Simulation summary

At the PBE0-D3(BJ)//ωB97X-D3(BJ) level, the product adduct in the gas-phase ligand-exchange reaction of HfF<sub>4</sub> with SiH<sub>2</sub>Cl<sub>2</sub> to give HfHF<sub>3</sub> and SiHCl<sub>2</sub>F (calculated as a singlet) (remark: not checked against measurements) shows an enthalpy at 298 K relative to the separated reactants of 51.0 kJ/mol. At the one-shot HSE06 on r2SCAN+rVV10 orbitals and geometries level, a slab model of the antipolar orthorhombic Pbca HfO<sub>2</sub> (010) surface (free-standing, 6 cation layers) (hkl in the 10.0 × 5.2 × 5.0 Å cell setting, 5 H<sub>2</sub>O/50 Å² adsorbed on each face) (remark: not checked against measurements; some molecules are loosely bound and turn easily; sensitive to the arrangement of H; the k-mesh can miss a band edge) shows an electron affinity (from the bulk band edge, mean of both faces) of 0.53 eV. At the harmonic transition-state theory on optB88-vdW//rev-vdW-DF2 level, RuOF<sub>4</sub>* + BH<sub>2</sub>* → RuOF<sub>3</sub>* + BH<sub>2</sub>F* on Ru(0001) (remark: the same calculation in rev-vdW-DF2 missed its lab check on barriers) shows a log10 of the forward rate constant in s⁻¹ (200 °C, per site at unit coverages) of 7.0, a log10 of the forward rate constant in s⁻¹ (300 °C, per site at unit coverages) of 8.1 and a log10 of the forward rate constant in s⁻¹ (400 °C, per site at unit coverages) of 8.9. According to HSE06 ΔSCF on r2SCAN+rVV10 geometries, a surface Si atom (bonded to 3 Si, and to Zr of the adsorbate; 0.2 Å below the adsorbate-free surface's top heavy atom; one of 2 alike) beside reacted ZrCl4 (split into Cl2Zr (on Si) and 2 × Cl (on Si)) on clean Si(100)-p(2×2) surface with asymmetric dimers (coverage 0.85 × 10¹⁴ cm⁻²) (remark: its lab check passed, but had no case like this; other products may be lower) has a core-level Si 2p3/2 binding energy (from the vacuum level of the adsorbate-free surface, calibrated to one measured line) of 104.00 eV and a core-level Si 2p3/2 binding-energy shift (relative to the substrate's own line) of -0.29 eV. At the rev-vdW-DF2 level, N(CH<sub>3</sub>)<sub>3</sub> adsorbed on δ-Ni<sub>2</sub>Si(100) (b < a < c setting) with Ni termination (remark: this method missed its lab check on binding energies) shows a harmonic free energy of adsorption at 10 Pa (200 °C) of -0.22 eV, a harmonic free energy of adsorption at 10 Pa (300 °C) of 0.03 eV and a harmonic free energy of adsorption at 10 Pa (400 °C) of 0.28 eV. At the transition-state theory on RPBE//r2SCAN+rVV10 level, the reaction CH3* + H* → CH2* + H2(g) (elimination from an adsorbed fragment; the group's H leaves with the other site's H) at an atom of a step's edge and the lower terrace's nearest (C-CH3 and Si-H) on otherwise H-covered 4H-SiC(0001) with bilayer steps (2.62 nm² cell) (remark: not checked against measurements) shows a log10 of the rate constant of crossing the barrier in s⁻¹ (1100 °C) of 1.3, a log10 of the rate constant of crossing the barrier in s⁻¹ (1350 °C) of 3.2 and a log10 of the rate constant of crossing the barrier in s⁻¹ (1600 °C) of 4.5. At the transition-state theory on rev-vdW-DF2//r2SCAN+rVV10 level, the reaction O-H* + MoCl5 → O-MoCl4* + HCl at a full inhibitor layer of methanesulfonic acid (bound by MeSO3H + OH* → CH3SO3* + H2O; 3.6 per nm²) on a-Al<sub>2</sub>O<sub>3</sub> (7.2 OH/nm²) (at a gas pressure of 10 Pa, in a 1.11 nm² simulation cell) (remark: not checked against measurements; a surface atom is drawn up, over an unknown barrier; an unconfirmed saddle; one patch of a glass that a learned potential made; other bonds change too; the slab has a lower form; with estimated vibrations) shows a log10 of the net rate per site in s⁻¹, ignoring competing reactions (250 °C) of -12.0, a log10 of the net rate per site in s⁻¹, ignoring competing reactions (400 °C) of -9.9 and a log10 of the net rate per site in s⁻¹, ignoring competing reactions (550 °C) of -8.5. At the PBEsol ΔSCF on r2SCAN+rVV10 geometries level, an O atom (bonded to C, and to Ti of the surface) of intact adsorbed EtCOOH on bare TiN(100) (coverage 0.86 per nm²) (remark: not checked against measurements; at best metastable, as a reacted form is lower) shows a core-level O 1s binding-energy shift (relative to O bonded to C in gaseous EtCOOH, after adding the adsorbate-free surface's work function) of -2.54 eV. According to DFT (r2SCAN), an In atom (bonded to 6 O; 2.95 Å from the defect) at an O vacancy holding one H (charge -1; as H on metal; the missing O was bonded to 2 In and 1 Ga; nearest metals Ga at 2.1 Å, Ga at 2.3 Å, In at 2.6 Å, In at 2.8 Å and In at 3.5 Å) in amorphous InGaZnO4 (remark: not checked against measurements; a learned potential made the glass; it may ionize in a larger cell; metals trap two of the electrons, and in HSE06 such forms are almost never as stable as charge +1; without the cell's charged background, about 0.2 eV higher per unit of positive charge; with the core hole its sign may differ) has an initial-state In 1s binding-energy shift (relative to its element's mean in the defect-free film) of 0.08 eV and an initial-state In 1s binding-energy shift (relative to the same atom without the defect) of -0.15 eV. At the r2SCAN+rVV10 on rescaled rev-vdW-DF2 geometries level, subsurface interstitial N under the Mo(110) surface (the most weakly bound atom of an adsorbed layer of 10.7 N atoms/nm² (6 per cell), with the others left on the surface, most stable site 2.15 to 4.3 Å deep) (remark: the same calculation in rev-vdW-DF2 missed its lab check on pure metals; a whole plane shifted sideways, so it may depend on the slab's size) shows an energy relative to N on the surface of 0.56 eV. At the hybrid DFT (HSE06) level, a substitutional Sr impurity at the Zr site (SrZr) in zirconium dioxide (ZrO<sub>2</sub>) (P4<sub>2</sub>/nmc, no. 137) (chemical potentials referenced to the elemental phases) (remark: a hybrid suits this metal reservoir poorly; not checked against measurements) shows a formation energy with Fermi level in mid gap of 4.17 eV, a most stable charge with Fermi level in mid gap of -2 e, a formation energy with Fermi level at valence band top (charge 0) of 6.71 eV and a formation energy with Fermi level at valence band top (charge -2) of 9.91 eV. At the transition-state theory on rev-vdW-DF2//r2SCAN+rVV10 (no better than guessing on published processes) level, the initial uptake of tetrakis(tert-butoxo)hafnium after the inhibitor butanal (100 Pa; a layer with a one-molecule gap in each cell wherever it stays) on bare W(110) versus amorphous Si3N4 with 4.3 NH2 and 4.3 NH per nm² (precursor at 10 Pa) (remark: this method missed its lab check on sticking probabilities; first steps on ideal surfaces, not a film's selectivity; one patch of a glass that a learned potential made; the slab has a lower form; this approach missed its lab check on selectivity; uptake on W(110) may be too high) shows a log10 of the uptake rate on W(110) over that on Si3N4 (150 °C) of -7.3, a log10 of the uptake rate on W(110) over that on Si3N4 (250 °C) of -6.0 and a log10 of the uptake rate on W(110) over that on Si3N4 (350 °C) of -5.1. At the B3LYP-D4/C-PCM level, the Si–O bond-breaking reaction in HF-assisted aqueous hydrolysis of a low-k organosilicate, modeled by the Si(CH<sub>3</sub>)<sub>3</sub>-OSiH<sub>3</sub> cluster (microsolvated by 3 additional H2O, c(etchant) = 1 mol/L, direct path without an adduct) (remark: this method missed its lab check) shows a Gibbs energy rise at 25 °C (between the two points that set ωB97M-V's barrier) of 114.8 kJ/mol. According to r2SCAN+rVV10//rev-vdW-DF2, the reaction Si3H8* + I* → SiH3SiH2SiH2* + HI* on Si-terminated tetragonal MoSi2(112) (remark: not checked against measurements) has a reaction energy (each species adsorbed separately) of 0.65 eV. At the HSE06 ΔSCF on r2SCAN+rVV10 geometries level, a C atom (in C6H20GeHfN3O3; bonded to 3 H and N; one of 6 alike) of the adsorbed product of the step Ge-O-H* + Hf(NMe2)4 → Ge-O-Hf(NMe2)3* + HNMe2 (earlier: GeCl4 binds at O-H and loses Cl as HCl, then H2O replaces the grafted group's Cl with OH, releasing HCl (three times)) on hydroxylated α-cristobalite SiO<sub>2</sub>(101) (single silanols, 4.9 OH/nm²) (coverage 0.61 × 10¹⁴ cm⁻²) (remark: not checked against measurements; the product may have lower forms) shows a core-level C 1s binding-energy shift (relative to C bonded to 3 H and N in gaseous Hf(NMe2)4) of -0.37 eV. At the ωB97M-V//ωB97X-D3(BJ) level, the gas-phase dissociative ionization e⁻ + IrCp(PH3) → IrCp + PH3⁺ + 2 e⁻ (remark: not checked against measurements) shows a thermochemical threshold energy at 0 K of 12.14 eV.